DFT results

Calculations on Fe_Pd⁰ (site 4 of 5) in Nb-Fe-Pd compound NbFePd₁₄ (P4/mmm) (32-atom cell) with r²SCAN yield an average outward breathing displacement of the defect's nearest neighbours of -0.026 Å and a maximum change in position of a host atom of 0.060 Å. Calculations on a neutral Hf-site vacancy (13-fold site) in Hf$_{5}$Se$_{4}$ (I4/m, tetragonal) (supercell size: 27 atoms) with r²SCAN yield an average outward breathing displacement of the defect's nearest neighbours of -0.004 Å and a maximum change in position of a host atom of 0.129 Å. Calculations on a neutral Hg-site vacancy in BaHg$_{2}$ (Imma, orthorhombic) (supercell size: 24 atoms) with r²SCAN yield an average outward breathing displacement of the defect's nearest neighbours of -0.012 Å and a maximum change in position of a host atom of 0.172 Å. With r²SCAN, we obtain for a neutral Si-on-Pt antisite (3-fold site) in Sr2Pt4Si3 (C2) (36-atom cell) an average outward breathing displacement of the defect's nearest neighbours of -0.005 Å and a maximum change in position of a host atom of 0.050 Å. Calculations on a neutral O-site vacancy in La$_{2}$Y$_{4}$Sn$_{3}$O$_{2}$ (I4/mmm, tetragonal) (supercell size: 33 atoms) with r²SCAN yield an average outward breathing displacement of the defect's nearest neighbours of 0.065 Å and a maximum change in position of a host atom of 0.070 Å. With GGA-PBEsol, we obtain for a neutral Co-site vacancy in HfCoNi$_{4}$ (F-43m, cubic) (supercell size: 24 atoms) an average outward breathing displacement of the defect's nearest neighbours of 0.016 Å and a maximum change in position of a host atom of 0.038 Å. Calculations on a neutral As-site vacancy (next to 3 Al and 1 In) in In$_{4}$Al$_{3}$P$_{4}$As$_{3}$ (P1, triclinic) (supercell size: 28 atoms) with r²SCAN yield an average outward breathing displacement of the defect's nearest neighbours of -0.119 Å and a maximum change in position of a host atom of 0.713 Å. With r²SCAN, we obtain for a neutral Ba-site vacancy in BaIrNiAs$_{2}$ (I-4m2, tetragonal) (supercell size: 25 atoms) an average outward breathing displacement of the defect's nearest neighbours of -0.026 Å and a maximum change in position of a host atom of 0.214 Å. With GGA-PBEsol, we obtain for a neutral vanadium-site vacancy in V$_{3}$CoGaSe$_{8}$ (R3m, rhombohedral) (supercell size: 26 atoms) an average outward breathing displacement of the defect's nearest neighbours of -0.025 Å and a maximum change in position of a host atom of 0.225 Å. Calculations on a neutral Si-site vacancy (site 3 of 4) in Ge$_{3}$Si (Pm, monoclinic) (supercell size: 64 atoms) with r²SCAN yield an average outward breathing displacement of the defect's nearest neighbours of -0.538 Å and a maximum change in position of a host atom of 2.048 Å. Calculations on a neutral Y-site vacancy (next to 4 S and 2 Se) in YAgSSe (Cmm2, orthorhombic) (supercell size: 32 atoms) with r²SCAN yield an average outward breathing displacement of the defect's nearest neighbours of 0.102 Å and a maximum change in position of a host atom of 0.292 Å. With r²SCAN, we obtain for a neutral Ti-on-La antisite in LaTiSb2 (P4/nmm) (32-atom cell) an average outward breathing displacement of the defect's nearest neighbours of -0.122 Å and a maximum change in position of a host atom of 0.133 Å. Calculations on a neutral Ge-on-Te antisite (3-fold site) in SnGe$_{4}$Se$_{3}$Te$_{2}$ (P1, triclinic) (supercell size: 30 atoms) with GGA-PBEsol yield an average outward breathing displacement of the defect's nearest neighbours of -0.280 Å and a maximum change in position of a host atom of 0.289 Å. Calculations on a neutral Pd-on-Zn antisite in Ca$_{2}$Pd$_{3}$Zn (R-3m, rhombohedral) (supercell size: 24 atoms) with r²SCAN yield an average outward breathing displacement of the defect's nearest neighbours of 0.075 Å and a maximum change in position of a host atom of 0.099 Å. With r²SCAN, we obtain for a neutral Pt-site vacancy (site 2 of 3) in Ca$_{2}$Pt$_{4}$CuGe$_{3}$ (P-4m2, tetragonal) (supercell size: 30 atoms) an average outward breathing displacement of the defect's nearest neighbours of -0.186 Å and a maximum change in position of a host atom of 0.201 Å. Calculations on a neutral Ga-site vacancy in In$_{3}$Ga$_{2}$As$_{3}$Sb$_{2}$ (I-4m2, tetragonal) (supercell size: 30 atoms) with r²SCAN yield an average outward breathing displacement of the defect's nearest neighbours of -0.229 Å and a maximum change in position of a host atom of 0.415 Å.